Computed values

InGaS₂ [P6̄m2], +1% biaxial strain in the (0001) plane
functional: PBE+D3(BJ)
cell length a: 3.770 angstrom
unit-cell parameter c: 15.73 angstrom
ρ: 4.264 g/cm3
mean nearest-neighbor separation: 2.454 angstrom
minimum distance from In to its nearest neighbors: 2.507 angstrom
longest In bond length in the first coordination shell: 2.781 angstrom

Ba₂BiNbO₆ [P4/mmm], at 3 GPa
functional: GGA-PBE
cell length a: 4.295 angstrom
unit-cell parameter c: 8.574 angstrom
ρ: 7.060 g/cm3
mean nearest-neighbor separation: 2.254 angstrom
minimum distance from Nb to its nearest neighbors: 1.922 angstrom
longest Nb bond length in the first coordination shell: 2.148 angstrom

AlB2-type YB₂, +1.5% uniaxial strain along [1-100]
functional: GGA-PBEsol
cell length a: 3.308 angstrom
unit-cell parameter c: 3.806 angstrom
ρ: 5.131 g/cm3
mean nearest-neighbor separation: 2.155 angstrom
minimum distance from B to its nearest neighbors: 1.889 angstrom
longest B bond length in the first coordination shell: 1.928 angstrom
observed: unstrained YB2 (AlB2 type, P6/mmm): a = 3.3 Å, density = 5.07 g/cm³ (calculated from lattice constants, X-ray density)

Ga₅P₂As₃ [Cm], +3% uniaxial strain along [100]
functional: GGA-PBEsol
cell length a: 13.45 angstrom
b lattice parameter: 3.928 angstrom
unit-cell parameter c: 9.684 angstrom
ρ: 4.797 g/cm3
mean nearest-neighbor separation: 2.402 angstrom
minimum distance from P to its nearest neighbors: 2.369 angstrom

ScSbSeTe2 [P21/m], -1.5% biaxial strain in the (001) plane
functional: r2SCAN+D3(BJ)
cell length a: 7.273 angstrom
b lattice parameter: 3.990 angstrom
unit-cell parameter c: 10.57 angstrom
ρ: 5.604 g/cm3
mean nearest-neighbor separation: 2.760 angstrom
minimum distance from Sc to its nearest neighbors: 2.663 angstrom

Ge₂InSbTe₅ [R3m]
functional: r2SCAN+rVV10
cell length a: 4.223 angstrom
unit-cell parameter c: 52.44 angstrom
ρ: 6.272 g/cm3
mean nearest-neighbor separation: 2.903 angstrom
observed: Ge2InSbTe5 (trigonal, P-3m1): density = 6.4356 g/cm³ (X-ray density from lattice parameters)

InSbO4 [P-4m2], at 2 GPa
functional: GGA-PBEsol
cell length a: 3.541 angstrom
unit-cell parameter c: 5.394 angstrom
ρ: 7.378 g/cm3
mean nearest-neighbor separation: 2.055 angstrom
Sb-site bond length averaged over the 4 nearest neighbours: 2.011 angstrom
observed: InSbO4 (monoclinic) at ambient pressure: density = 6.89 g/cm³

Sn4Ge3 [C2/m], -1.2% biaxial strain in the (010) plane
functional: GGA-PBE
cell length a: 13.29 angstrom
b lattice parameter: 4.439 angstrom
unit-cell parameter c: 6.656 angstrom
ρ: 6.515 g/cm3
mean nearest-neighbor separation: 2.913 angstrom
minimum distance from Sn to its nearest neighbors: 2.942 angstrom

CuNi₃Sn₂Bi [Cm], +1% uniaxial strain along [001]
functional: GGA-PBEsol
cell length a: 11.86 angstrom
b lattice parameter: 3.979 angstrom
unit-cell parameter c: 5.277 angstrom
ρ: 9.658 g/cm3
mean nearest-neighbor separation: 2.526 angstrom
minimum distance from Bi to its nearest neighbors: 2.558 angstrom

K₂TaNbO₆ [P4mm], +0.8% biaxial strain in the (001) plane
functional: GGA-PBE
cell length a: 4.044 angstrom
unit-cell parameter c: 8.147 angstrom
ρ: 5.585 g/cm3
mean nearest-neighbor separation: 2.132 angstrom
minimum distance from O to its nearest neighbors: 1.890 angstrom
longest O bond length in the first coordination shell: 2.026 angstrom

Co₄Hf₄Si₇ [I4/mmm], +2% biaxial strain in the (001) plane
functional: GGA-PBE
cell length a: 13.11 angstrom
unit-cell parameter c: 4.998 angstrom
ρ: 8.860 g/cm3
mean nearest-neighbor separation: 2.504 angstrom
minimum distance from Si to its nearest neighbors: 2.388 angstrom
longest Si bond length in the first coordination shell: 2.868 angstrom
observed: unstrained Co4Hf4Si7 (Co4Zr4Ge7 type, I4/mmm): a = 12.73, c = 5.02 Å

Ag₂AlInTe₄ [I4̄], -0.8% biaxial strain in the (001) plane
functional: r2SCAN meta-GGA
cell length a: 6.390 angstrom
unit-cell parameter c: 12.60 angstrom
ρ: 5.600 g/cm3
mean nearest-neighbor separation: 2.695 angstrom
minimum distance from Al to its nearest neighbors: 2.634 angstrom
longest Al bond length in the first coordination shell: 2.634 angstrom

B3NP2 [P3m1]
functional: GGA-PBE
cell length a: 3.016 angstrom
unit-cell parameter c: 15.03 angstrom
ρ: 3.041 g/cm3
mean nearest-neighbor separation: 1.781 angstrom
minimum distance from P to its nearest neighbors: 1.880 angstrom
longest P bond length in the first coordination shell: 1.976 angstrom

LiCoCrF₆ [P3̄1c]
functional: PBE+U
cell length a: 5.069 angstrom
unit-cell parameter c: 9.001 angstrom

CdZn₃S₃Te [P3m1]
functional: GGA-PBEsol
cell length a: 3.991 angstrom
unit-cell parameter c: 13.16 angstrom
ρ: 4.869 g/cm3
mean nearest-neighbor separation: 2.388 angstrom

CuSn [P6/mmm]
functional: GGA-PBEsol
cell length a: 5.348 angstrom
unit-cell parameter c: 4.548 angstrom
ρ: 8.060 g/cm3
mean nearest-neighbor separation: 2.699 angstrom
minimum distance from Sn to its nearest neighbors: 2.674 angstrom
longest Sn bond length in the first coordination shell: 3.088 angstrom